Calculated properties

low-density amorphous structure of InGaZnO4 at 5.24 grams per cubic centimetre, O atom (neighbours Ga at 1.84 Å (which has 4 O), Zn at 1.91 Å (4 O), Zn at 1.97 Å (5 O), In at 2.63 Å (4 O); H at 2.05 Å; 2.05 Å from the defect) at an O vacancy with one H 3.1 Å away (charge -1; as H on metal; the missing O was bonded to 1 In, 2 Ga and 1 Zn; the metals nearest to the vacant site are Zn at 1.6 Å, In at 2.0 Å, Ga at 2.3 Å, In at 3.2 Å and Ga at 3.4 Å); r2SCAN (remark: not checked against measurements; a learned potential made the glass; it may ionize in a larger cell; metals trap two of the electrons, and in HSE06 such forms are almost never as stable as charge +1; without the cell's charged background, about 0.2 eV higher per unit of positive charge; with the core hole its sign may differ); initial-state O 1s core-level binding energy shift relative to the O average in the defect-free film -0.36 eV; O 1s binding energy shift in the initial-state approximation, relative to the same atom without the defect -1.07 eV
amorphous Ga-Zn-O with Ga:Zn = 1:1, O atom (bonded to 2 Ga and 2 Zn; 3.16 Å from the defect) at interstitial H (charge -1; as a hydroxyl; nearest metals Ga at 2.5 Å, Zn at 2.6 Å, Zn at 2.7 Å, Ga at 2.7 Å and Ga at 3.6 Å); r2SCAN (remark: not checked against measurements; a learned potential made the glass; metals trap two of the electrons; includes a lasting rearrangement of the glass; without the cell's charged background, about 0.2 eV higher per unit of positive charge; with the core hole its sign may differ); initial-state O 1s core-level binding energy shift relative to the O average in the defect-free film 0.47 eV; O 1s binding energy shift in the initial-state approximation, relative to the same atom without the defect -0.24 eV
amorphous In-Ga oxide (In:Ga = 2:1), O atom (bonded to 1 In and 2 Ga; 2.75 Å from the defect) at interstitial H (charge +1; as a hydroxyl; nearest metals In at 2.4 Å, In at 2.4 Å, In at 3.0 Å, Ga at 3.1 Å and Ga at 3.1 Å); r2SCAN (remark: not checked against measurements; a learned potential made the glass; without the cell's charged background, about 0.2 eV higher per unit of positive charge; with the core hole its sign may differ); initial-state O 1s core-level binding energy shift relative to the O average in the defect-free film 0.02 eV; O 1s binding energy shift in the initial-state approximation, relative to the same atom without the defect -0.31 eV
amorphous mixed oxide of indium, gallium and zinc in the atomic proportions 2:1:3, O atom (bonded to 4 Zn; 3.69 Å from the defect) at interstitial H (charge +1; as a hydroxyl; nearest metals Zn at 2.3 Å, Zn at 2.5 Å, Zn at 2.5 Å, Zn at 2.6 Å and Ga at 2.8 Å); r2SCAN (remark: not checked against measurements; a learned potential made the glass; without the cell's charged background, about 0.2 eV higher per unit of positive charge; with the core hole its sign may differ); initial-state O 1s core-level binding energy shift relative to the O average in the defect-free film -0.10 eV; O 1s binding energy shift in the initial-state approximation, relative to the same atom without the defect 0.41 eV
amorphous mixed oxide of indium, gallium and zinc in the atomic proportions 1:3:6, O atom (bonded to 1 In and 2 Ga; 3.42 Å from the defect) at an O vacancy (charge +2; the missing O was bonded to 1 In, 1 Ga and 2 Zn; nearest metals Ga at 2.2 Å, Zn at 2.2 Å, Zn at 2.3 Å, In at 2.5 Å and Zn at 2.9 Å); r2SCAN (remark: not checked against measurements; a learned potential made the glass; without the cell's charged background, about 0.2 eV higher per unit of positive charge; with the core hole its sign may differ); initial-state O 1s core-level binding energy shift relative to the O average in the defect-free film 0.42 eV; O 1s binding energy shift in the initial-state approximation, relative to the same atom without the defect 0.20 eV
amorphous In-Ga-O with In:Ga = 1:5, O atom (bonded to 3 Ga; 3.16 Å from the defect) at an O vacancy holding two H (charge +2; as one H on metal and a hydroxyl; the missing O was bonded to 3 Ga; nearest metals Ga at 1.9 Å, Ga at 2.2 Å, Ga at 2.3 Å, In at 3.5 Å and Ga at 3.7 Å); r2SCAN (remark: not checked against measurements; a learned potential made the glass; without the cell's charged background, about 0.2 eV higher per unit of positive charge; with the core hole its sign may differ); initial-state O 1s core-level binding energy shift relative to the O average in the defect-free film 0.33 eV; O 1s binding energy shift in the initial-state approximation, relative to the same atom without the defect 0.28 eV
amorphous In-Zn oxide (In:Zn = 2:1), O atom (bonded to 1 In and 3 Zn; 3.94 Å from the defect) at interstitial H (charge +1; as a hydroxyl; nearest metals Zn at 2.4 Å, Zn at 2.6 Å, In at 2.7 Å, In at 2.9 Å and In at 2.9 Å); r2SCAN (remark: not checked against measurements; a learned potential made the glass; without the cell's charged background, about 0.2 eV higher per unit of positive charge; with the core hole its sign may differ); initial-state O 1s core-level binding energy shift relative to the O average in the defect-free film -0.20 eV; O 1s binding energy shift in the initial-state approximation, relative to the same atom without the defect 0.14 eV
amorphous In-Ga-O with In:Ga = 1:2, O atom (bonded to 3 In and 1 Ga; 3.45 Å from the defect) at interstitial H (charge -1; as a hydroxyl; nearest metals Ga at 2.4 Å, In at 2.8 Å, Ga at 2.9 Å, Ga at 3.1 Å and Ga at 3.4 Å); r2SCAN (remark: not checked against measurements; a learned potential made the glass; metals trap two of the electrons, and in HSE06 such forms are almost never as stable as charge +1; without the cell's charged background, about 0.2 eV higher per unit of positive charge; with the core hole its sign may differ); initial-state O 1s core-level binding energy shift relative to the O average in the defect-free film 0.24 eV; O 1s binding energy shift in the initial-state approximation, relative to the same atom without the defect 0.12 eV
amorphous mixed oxide of indium, gallium and zinc in the atomic proportions 1:4:1, O atom (bonded to 1 In and 3 Ga; 3.75 Å from the defect) at interstitial H (charge -1; as a hydroxyl; nearest metals Ga at 2.4 Å, Ga at 2.7 Å, In at 2.8 Å, In at 3.0 Å and Ga at 3.1 Å); r2SCAN (remark: not checked against measurements; a learned potential made the glass; metals trap two of the electrons, and in HSE06 such forms are almost never as stable as charge +1; without the cell's charged background, about 0.2 eV higher per unit of positive charge; with the core hole its sign may differ); initial-state O 1s core-level binding energy shift relative to the O average in the defect-free film 0.03 eV; O 1s binding energy shift in the initial-state approximation, relative to the same atom without the defect 0.05 eV
amorphous In-Zn oxide (In:Zn = 1:2), O atom (bonded to 1 In and 2 Zn; 3.73 Å from the defect) at interstitial H (charge -1; as a hydroxyl; nearest metals Zn at 2.3 Å, In at 2.4 Å, Zn at 2.5 Å, Zn at 2.6 Å and In at 3.1 Å); r2SCAN (remark: not checked against measurements; a learned potential made the glass; it may ionize in a larger cell; metals trap two of the electrons, and in HSE06 such forms are almost never as stable as charge +1; includes a lasting rearrangement of the glass; without the cell's charged background, about 0.2 eV higher per unit of positive charge; with the core hole its sign may differ); initial-state O 1s core-level binding energy shift relative to the O average in the defect-free film -0.36 eV; O 1s binding energy shift in the initial-state approximation, relative to the same atom without the defect -0.15 eV
amorphous mixed oxide of indium, gallium and zinc in the atomic proportions 2:1:2, O atom (bonded to 3 In and 1 Zn; 3.08 Å from the defect) at an O vacancy holding one H (charge +1; as H on metal; the missing O was bonded to 2 In and 1 Ga; nearest metals In at 2.0 Å, Ga at 2.0 Å, In at 2.1 Å, Ga at 3.2 Å and Zn at 3.6 Å); r2SCAN (remark: not checked against measurements; a learned potential made the glass; includes a lasting rearrangement of the glass; without the cell's charged background, about 0.2 eV higher per unit of positive charge; with the core hole its sign may differ); initial-state O 1s core-level binding energy shift relative to the O average in the defect-free film 0.22 eV; O 1s binding energy shift in the initial-state approximation, relative to the same atom without the defect 0.09 eV
amorphous mixed oxide of indium, gallium and zinc in the atomic proportions 3:1:2, O atom (bonded to 3 In and 2 Zn; 3.73 Å from the defect) at interstitial H (charge -1; as a hydroxyl; nearest metals Zn at 2.6 Å, In at 2.8 Å, Ga at 2.8 Å, In at 2.8 Å and Zn at 2.9 Å); r2SCAN (remark: not checked against measurements; a learned potential made the glass; it may ionize in a larger cell; metals trap two of the electrons, and in HSE06 such forms are almost never as stable as charge +1; without the cell's charged background, about 0.2 eV higher per unit of positive charge; with the core hole its sign may differ); initial-state O 1s core-level binding energy shift relative to the O average in the defect-free film 0.36 eV; O 1s binding energy shift in the initial-state approximation, relative to the same atom without the defect 0.22 eV
amorphous In-Zn oxide (In:Zn = 1:5), O atom (bonded to 2 In and 2 Zn; 2.99 Å from the defect) at interstitial H (charge -1; as H on metal; nearest metals In at 1.8 Å, Zn at 2.7 Å, In at 2.8 Å, Zn at 2.9 Å and Zn at 2.9 Å); r2SCAN (remark: not checked against measurements; a learned potential made the glass; usually not the lowest form at this charge; includes a lasting rearrangement of the glass; without the cell's charged background, about 0.2 eV higher per unit of positive charge; with the core hole its sign may differ); initial-state O 1s core-level binding energy shift relative to the O average in the defect-free film -0.12 eV; O 1s binding energy shift in the initial-state approximation, relative to the same atom without the defect 0.07 eV
amorphous Ga-Zn-O with Ga:Zn = 2:1, O atom (bonded to 2 Ga and 1 Zn; 3.72 Å from the defect) at interstitial H (charge -1; as a hydroxyl; nearest metals Ga at 2.4 Å, Zn at 2.6 Å, Zn at 2.7 Å, Zn at 3.1 Å and Ga at 3.2 Å); r2SCAN (remark: not checked against measurements; a learned potential made the glass; metals trap two of the electrons; without the cell's charged background, about 0.2 eV higher per unit of positive charge; with the core hole its sign may differ); initial-state O 1s core-level binding energy shift relative to the O average in the defect-free film 0.03 eV; O 1s binding energy shift in the initial-state approximation, relative to the same atom without the defect -0.24 eV
amorphous mixed oxide of indium, gallium and zinc in the atomic proportions 4:1:1, O atom (bonded to 3 In; to 3 In and 1 Zn without the defect; 2.77 Å from the defect) at two interstitial H from a split H2 (charge 0; as one H on metal and a hydroxyl; the metals nearest to either H are In at 1.8 Å, In at 2.6 Å, In at 2.6 Å, In at 2.6 Å and In at 2.7 Å); r2SCAN (remark: not checked against measurements; a learned potential made the glass; with the core hole its sign may differ); initial-state O 1s core-level binding energy shift relative to the O average in the defect-free film -0.36 eV; O 1s binding energy shift in the initial-state approximation, relative to the same atom without the defect -0.18 eV
amorphous Ga-Zn-O with Ga:Zn = 1:2, O atom (bonded to 1 Ga and 3 Zn; 2.84 Å from the defect) at an O vacancy with one H 2.4 Å away (charge -1; as H on metal; the missing O was bonded to 1 Ga and 3 Zn; the metals nearest to the vacant site are Zn at 1.6 Å, Ga at 1.8 Å, Zn at 2.0 Å, Zn at 2.5 Å and Zn at 3.5 Å); r2SCAN (remark: not checked against measurements; a learned potential made the glass; metals trap two of the electrons, and in HSE06 such forms are almost never as stable as charge +1; without the cell's charged background, about 0.2 eV higher per unit of positive charge; with the core hole its sign may differ); initial-state O 1s core-level binding energy shift relative to the O average in the defect-free film 0.27 eV; O 1s binding energy shift in the initial-state approximation, relative to the same atom without the defect -0.24 eV
amorphous Ga-Zn-O with Ga:Zn = 1:5, O atom (bonded to 2 Ga and 1 Zn; 2.66 Å from the defect) at interstitial H (charge -1; as H on metal; nearest metals Zn at 1.6 Å, Ga at 1.7 Å, Ga at 3.1 Å, Zn at 3.2 Å and Zn at 3.4 Å); r2SCAN (remark: not checked against measurements; a learned potential made the glass; usually not the lowest form at this charge; without the cell's charged background, about 0.2 eV higher per unit of positive charge; with the core hole its sign may differ); initial-state O 1s core-level binding energy shift relative to the O average in the defect-free film 0.03 eV; O 1s binding energy shift in the initial-state approximation, relative to the same atom without the defect -0.27 eV
amorphous In-Ga-O with In:Ga = 1:1, O atom (bonded to 1 In and 3 Ga; to 1 In and 2 Ga without the defect; 2.63 Å from the defect) at interstitial H (charge -1; as H on metal; nearest metals Ga at 1.7 Å, Ga at 2.0 Å, In at 3.1 Å, In at 3.1 Å and In at 3.3 Å); r2SCAN (remark: not checked against measurements; a learned potential made the glass; usually not the lowest form at this charge; without the cell's charged background, about 0.2 eV higher per unit of positive charge; with the core hole its sign may differ); initial-state O 1s core-level binding energy shift relative to the O average in the defect-free film -0.04 eV; O 1s binding energy shift in the initial-state approximation, relative to the same atom without the defect 0.13 eV
amorphous Ga2O3, O atom (bonded to 3 Ga; 3.68 Å from the defect) at an O vacancy (charge +2; the missing O was bonded to 3 Ga; nearest metals Ga at 1.4 Å, Ga at 2.0 Å, Ga at 2.3 Å, Ga at 2.7 Å and Ga at 3.3 Å); r2SCAN (remark: not checked against measurements; a learned potential made the glass; without the cell's charged background, about 0.2 eV higher per unit of positive charge; with the core hole its sign may differ); initial-state O 1s core-level binding energy shift relative to the O average in the defect-free film -0.48 eV; O 1s binding energy shift in the initial-state approximation, relative to the same atom without the defect 0.09 eV
amorphous In-Ga-O with In:Ga = 3:1, O atom (bonded to 3 In; 2.20 Å from the defect) at an O vacancy (charge +2; the missing O was bonded to 3 In and 1 Ga; nearest metals In at 2.2 Å, Ga at 2.2 Å, In at 2.3 Å, In at 2.5 Å and In at 3.3 Å); r2SCAN (remark: not checked against measurements; a learned potential made the glass; the structure isn't a minimum in HSE06; without the cell's charged background, about 0.2 eV higher per unit of positive charge; with the core hole its sign may differ); initial-state O 1s core-level binding energy shift relative to the O average in the defect-free film 0.17 eV; O 1s binding energy shift in the initial-state approximation, relative to the same atom without the defect 0.62 eV
In2O3 with an amorphous structure, O atom (bonded to 4 In; 3.65 Å from the defect) (the higher in shift of 2 such) at interstitial H (charge -1; as a hydroxyl; nearest metals In at 2.5 Å, In at 2.6 Å, In at 2.6 Å, In at 2.7 Å and In at 3.0 Å); r2SCAN (remark: not checked against measurements; a learned potential made the glass; it may ionize in a larger cell; metals trap two of the electrons, and in HSE06 such forms are almost never as stable as charge +1; includes a lasting rearrangement of the glass; without the cell's charged background, about 0.2 eV higher per unit of positive charge; with the core hole its sign may differ); initial-state O 1s core-level binding energy shift relative to the O average in the defect-free film 0.72 eV; O 1s binding energy shift in the initial-state approximation, relative to the same atom without the defect -0.01 eV
amorphous In-Zn-O with In:Zn = 5:1, O atom (bonded to 3 In; 3.84 Å from the defect) at an O vacancy holding two H (charge 0; as two H on metals; the missing O was bonded to 2 In and 1 Zn; nearest metals Zn at 1.9 Å, In at 2.2 Å, In at 2.4 Å, Zn at 3.2 Å and In at 3.4 Å); r2SCAN (remark: not checked against measurements; a learned potential made the glass; the structure isn't a minimum in HSE06; with the core hole its sign may differ); initial-state O 1s core-level binding energy shift relative to the O average in the defect-free film -0.19 eV; O 1s binding energy shift in the initial-state approximation, relative to the same atom without the defect -0.10 eV
amorphous In-Ga-Zn oxide (In:Ga:Zn = 1:1:2), O atom (bonded to 3 In and 1 Zn; 3.76 Å from the defect) at an O vacancy (charge +2; the missing O was bonded to 1 In, 1 Ga and 1 Zn; nearest metals In at 2.2 Å, Ga at 2.3 Å, Zn at 2.4 Å, Zn at 3.2 Å and Zn at 3.3 Å); r2SCAN (remark: not checked against measurements; a learned potential made the glass; without the cell's charged background, about 0.2 eV higher per unit of positive charge; with the core hole its sign may differ); initial-state O 1s core-level binding energy shift relative to the O average in the defect-free film 0.20 eV; O 1s binding energy shift in the initial-state approximation, relative to the same atom without the defect 0.40 eV
amorphous Ga-Zn oxide (Ga:Zn = 5:1), O atom (bonded to 2 Ga and 1 Zn; 2.80 Å from the defect) at an O vacancy holding one H (charge +1; as H on metal; the missing O was bonded to 3 Ga; nearest metals Ga at 1.7 Å, Ga at 1.8 Å, Ga at 2.6 Å, Ga at 3.3 Å and Ga at 3.4 Å); r2SCAN (remark: not checked against measurements; a learned potential made the glass; includes a lasting rearrangement of the glass; without the cell's charged background, about 0.2 eV higher per unit of positive charge; with the core hole its sign may differ); initial-state O 1s core-level binding energy shift relative to the O average in the defect-free film 0.44 eV; O 1s binding energy shift in the initial-state approximation, relative to the same atom without the defect 0.24 eV